Computed values

Task: estimate the r2SCAN + SOC result for LiH2PO2 (C2/m).
Answer: valence spin splitting 0.00 meV, valence spin splitting coefficient α 0.00 eV Å, conduction spin splitting 0.00 meV and conduction spin splitting coefficient α 0.00 eV Å

Task: estimate the r2SCAN + SOC result for C<sub>10</sub>H<sub>8</sub>F<sub>3</sub>NO<sub>3</sub>S (P2<sub>1</sub>, no. 4).
Answer: valence spin splitting 0.00 meV, conduction spin splitting 4 meV and conduction spin splitting coefficient α 0.06 eV Å

Task: estimate the r2SCAN + SOC result for Sr<sub>4</sub>CrN<sub>4</sub> (Pnma, no. 62).
Answer: valence spin splitting 0.00 meV, valence spin splitting coefficient α 0.00 eV Å, conduction spin splitting 0.00 meV and conduction spin splitting coefficient α 0.00 eV Å

Q: What does r2SCAN + SOC give for Sr<sub>2</sub>NiF<sub>8</sub> (C2/m, no. 12)?
A: The valence spin splitting is 0.00 meV, the valence spin splitting coefficient α is 0.00 eV Å, the conduction spin splitting is 0.00 meV and the conduction spin splitting coefficient α is 0.00 eV Å.

Task: estimate the r2SCAN + SOC result for K<sub>2</sub>LiVO<sub>4</sub> (C2/m, no. 12).
Answer: valence spin splitting 0.00 meV, valence spin splitting coefficient α 0.00 eV Å, conduction spin splitting 0.00 meV and conduction spin splitting coefficient α 0.00 eV Å

Task: estimate the r2SCAN + SOC result for Ag<sub>3</sub>SbSe<sub>2</sub>S<sub>2</sub> (C2, no. 5).
Answer: valence spin splitting 16 meV, valence spin splitting coefficient α 0.72 eV Å, conduction spin splitting 14 meV and conduction spin splitting coefficient α 0.66 eV Å

Q: What does r2SCAN + SOC give for K<sub>6</sub>U<sub>5</sub>O<sub>15</sub>(AsO<sub>4</sub>)<sub>2</sub> (P2<sub>1</sub>/c, no. 14)?
A: The valence spin splitting is 0.00 meV, the valence spin splitting coefficient α is 0.00 eV Å, the conduction spin splitting is 0.00 meV and the conduction spin splitting coefficient α is 0.00 eV Å.

Task: estimate the r2SCAN + SOC result for KCdIrCl<sub>6</sub> (P312, no. 149).
Answer: valence spin splitting 57 meV and conduction spin splitting 13 meV

Q: What does r2SCAN + SOC give for CsScH₂As₂O₈ (P1̄)?
A: The valence spin splitting is 0.00 meV, the valence spin splitting coefficient α is 0.00 eV Å, the conduction spin splitting is 0.00 meV and the conduction spin splitting coefficient α is 0.00 eV Å.

Q: What does r2SCAN + SOC give for ordered Y<sub>2</sub>Te<sub>0.5</sub>Se<sub>2.5</sub> (C2/m, no. 12)?
A: The valence spin splitting is 0.00 meV, the valence spin splitting coefficient α is 0.00 eV Å, the conduction spin splitting is 0.00 meV and the conduction spin splitting coefficient α is 0.00 eV Å.

Task: estimate the r2SCAN + SOC result for CaPb(CO<sub>3</sub>)<sub>2</sub> (R-3, no. 148).
Answer: valence spin splitting 0.00 meV, valence spin splitting coefficient α 0.00 eV Å, conduction spin splitting 0.00 meV and conduction spin splitting coefficient α 0.00 eV Å

Task: estimate the r2SCAN + SOC result for Ta<sub>2</sub>RhIrSn<sub>2</sub> (Pm, no. 6).
Answer: valence spin splitting 7 meV, valence spin splitting coefficient α 0.13 eV Å, conduction spin splitting 0.00 meV and conduction spin splitting coefficient α 0.10 eV Å

Task: estimate the r2SCAN + SOC result for HfP<sub>2</sub>Se<sub>6</sub> (R3, no. 146).
Answer: valence spin splitting 56 meV and conduction spin splitting 74 meV

Task: estimate the r2SCAN + SOC result for RhAsO<sub>4</sub> (I4<sub>1</sub>md, no. 109).
Answer: valence spin splitting 2 meV and conduction spin splitting 0.00 meV

Q: What does r2SCAN + SOC give for Cs<sub>2</sub>PdICl<sub>3</sub> (Amm2, no. 38)?
A: The valence spin splitting is 0.00 meV, the valence spin splitting coefficient α is 0.05 eV Å, the conduction spin splitting is 0.00 meV and the conduction spin splitting coefficient α is 0.05 eV Å.

Q: What does r2SCAN + SOC give for YTa<sub>3</sub>O<sub>9</sub> (P2<sub>1</sub>/m, no. 11)?
A: The valence spin splitting is 0.00 meV, the valence spin splitting coefficient α is 0.00 eV Å, the conduction spin splitting is 0.00 meV and the conduction spin splitting coefficient α is 0.00 eV Å.

Q: What does r2SCAN + SOC give for lanthanum magnesium titanate (C2/m, no. 12)?
A: The valence spin splitting is 0.00 meV, the valence spin splitting coefficient α is 0.00 eV Å, the conduction spin splitting is 0.00 meV and the conduction spin splitting coefficient α is 0.00 eV Å.

Q: What does r2SCAN + SOC give for Ag(C<sub>8</sub>H<sub>6</sub>ON<sub>4</sub>S)(PF<sub>6</sub>) (Cm, no. 8)?
A: The valence spin splitting is 0.00 meV, the valence spin splitting coefficient α is 0.12 eV Å and the conduction spin splitting is 0.00 meV.

Q: What does r2SCAN + SOC give for C<sub>4</sub>H<sub>17</sub>N<sub>2</sub>O<sub>12</sub>P<sub>3</sub>Zn<sub>2</sub> (Pc, no. 7)?
A: The valence spin splitting is 0.00 meV and the conduction spin splitting is 0.00 meV.

Task: estimate the r2SCAN + SOC result for Cs5I4Cl (Immm).
Answer: valence spin splitting 0.00 meV, valence spin splitting coefficient α 0.00 eV Å, conduction spin splitting 0.00 meV and conduction spin splitting coefficient α 0.00 eV Å

Task: estimate the r2SCAN + SOC result for ordered GaTeI<sub>0.5</sub>Br<sub>0.5</sub> (Cm, no. 8).
Answer: valence spin splitting 18 meV, valence spin splitting coefficient α 0.41 eV Å and conduction spin splitting 5 meV

Task: estimate the r2SCAN + SOC result for K<sub>7</sub>O<sub>2</sub>BrCl<sub>2</sub> (I4/mmm, no. 139).
Answer: valence spin splitting 0.00 meV, valence spin splitting coefficient α 0.00 eV Å, conduction spin splitting 0.00 meV and conduction spin splitting coefficient α 0.00 eV Å

Task: estimate the r2SCAN + SOC result for Ba<sub>2</sub>LaF<sub>7</sub> (P2<sub>1</sub>/c, no. 14).
Answer: valence spin splitting 0.00 meV, valence spin splitting coefficient α 0.00 eV Å, conduction spin splitting 0.00 meV and conduction spin splitting coefficient α 0.00 eV Å

Q: What does r2SCAN + SOC give for BaH2 (P63/mmc)?
A: The valence spin splitting is 0.00 meV, the valence spin splitting coefficient α is 0.00 eV Å, the conduction spin splitting is 0.00 meV and the conduction spin splitting coefficient α is 0.00 eV Å.